First-principles data

r2SCAN+rVV10 run on Al-substituted rutile TiO2 (16-f.u. supercell, 2 Al_Ti, 1 oxygen vacancy), lowest arrangement found, (001) film at 0% biaxial strain, space group Fmm2 (remark: not checked against measurements) finished: effective coordination number of Ti = 5.6, largest displacement of Ti from its ideal site = 0.39 Å, largest displacement of O from its ideal site = 0.18 Å
r2SCAN+rVV10 run on monoclinic Hf0.5Zr0.5O2 (P21/c) alloyed with Ti at 6.25% of the metal sites, film constrained in plane to the (001) net of the polar phase, biaxially strained by +3%, own lowest-energy orientation, alloy modeled by one Hf15Zr15Ti2O64 SQS finished: effective coordination number of Ti = 5.3, mean bond length of Ti = 1.992 Å, effective coordination number of Hf = 6.7, mean bond length of Hf = 2.130 Å, effective coordination number of Zr = 6.6, mean bond length of Zr = 2.140 Å
r2SCAN+rVV10 run on tetragonal Hf0.5Zr0.5O2:Ti (P42/nmc, Ti at 12.5% of cations), 0 GPa, Hf14Zr14Ti4O64 quasirandom supercell, single configuration (remark: the tetragonal cell is distorted, and is tetragonal only on average) finished: effective coordination number of Ti = 4.8, mean bond length of Ti = 1.914 Å, effective coordination number of Hf = 6.3, mean bond length of Hf = 2.117 Å, effective coordination number of Zr = 6.5, mean bond length of Zr = 2.141 Å
r2SCAN+rVV10 run on tetragonal HfO2:Ti (P42/nmc, Ti at 6.25% of cations), film constrained in plane to the (111) net of the polar phase, biaxially strained by +3%, own lowest-energy orientation, alloy modeled by one Hf30Ti2O64 SQS (remark: the tetragonal cell is distorted, and is tetragonal only on average) finished: effective coordination number of Ti = 4.8, mean bond length of Ti = 1.926 Å, effective coordination number of Hf = 6.4, mean bond length of Hf = 2.125 Å, effective coordination number of O = 3.1, mean bond length of O = 2.110 Å
r2SCAN+rVV10 run on tetragonal ZrO2:Ti (P42/nmc, Ti at 12.5% of cations), film constrained in plane to the (001) net of the polar phase, biaxially strained by 0%, own lowest-energy orientation, alloy modeled by one Zr28Ti4O64 SQS (remark: the tetragonal cell is distorted, and is tetragonal only on average) finished: effective coordination number of Ti = 4.8, mean bond length of Ti = 1.915 Å, effective coordination number of Zr = 6.3, mean bond length of Zr = 2.132 Å, effective coordination number of O = 3.0, mean bond length of O = 2.097 Å
r2SCAN+rVV10 run on monoclinic ZrO2 (P21/c) alloyed with Ti at 25% of the metal sites, 0 GPa, Zr24Ti8O64 quasirandom supercell, single configuration finished: effective coordination number of Ti = 5.8, mean bond length of Ti = 1.999 Å, effective coordination number of Zr = 6.7, mean bond length of Zr = 2.130 Å, effective coordination number of O = 3.3, mean bond length of O = 2.097 Å
r2SCAN+rVV10 run on polar orthorhombic (Pca21) HfO2 with Ti on 12.5% of the cation sites, stress-free, one quasi-random Hf28Ti4O64 cell finished: effective coordination number of Ti = 6.1, mean bond length of Ti = 2.022 Å, effective coordination number of Hf = 6.8, mean bond length of Hf = 2.126 Å, effective coordination number of O = 3.4, mean bond length of O = 2.110 Å
r2SCAN+rVV10 run on perovskite CaTiO3 with 1 Sc and 1 Ta both substituting for Ti per 8 formula units, minimum-energy configuration among those examined, symmetry P1, at zero applied stress (remark: not checked against measurements) finished: effective coordination number of Ti = 5.8, largest displacement of Ti from its ideal site = 0.09 Å, mean bond length of Ta = 1.974 Å, shortest bond of Ta = 1.942 Å, effective coordination number of Ta = 6, largest displacement of Ta from its ideal site = 0.01 Å
r2SCAN+rVV10 run on Ti-doped antipolar orthorhombic Pbca ZrO2 with 6.25% of the cation sites occupied by Ti, film constrained in plane to the (001) net of the polar phase, biaxially strained by +2%, own lowest-energy orientation, alloy modeled by one Zr30Ti2O64 SQS finished: effective coordination number of Ti = 6.1, mean bond length of Ti = 2.048 Å, effective coordination number of Zr = 6.8, mean bond length of Zr = 2.161 Å, effective coordination number of O = 3.4, mean bond length of O = 2.149 Å
r2SCAN+rVV10 run on Ti-doped antipolar orthorhombic Pbca HfO2 with 18.8% of the cation sites occupied by Ti, 0 GPa, Hf26Ti6O64 quasirandom supercell, single configuration finished: effective coordination number of Ti = 6.5, mean bond length of Ti = 2.040 Å, effective coordination number of Hf = 6.8, mean bond length of Hf = 2.126 Å, effective coordination number of O = 3.4, mean bond length of O = 2.105 Å
r2SCAN+rVV10 run on perovskite SrTiO3 with 1 Ga for Ti and 1 F for O in 8 formula units, lowest arrangement found, stress-free, space group Pm (remark: not checked against measurements; its symmetry isn't settled) finished: effective coordination number of Ti = 5.9, largest displacement of Ti from its ideal site = 0.16 Å, mean bond length of Ga = 1.960 Å, shortest bond of Ga = 1.918 Å, effective coordination number of Ga = 5.9, largest displacement of Ga from its ideal site = 0.06 Å